Computed values

Calculations on Y2ScInAl8N12 (Cm, no. 8) with DFT (PBEsol) yield a formation energy from the elements of -1.42 eV per atom.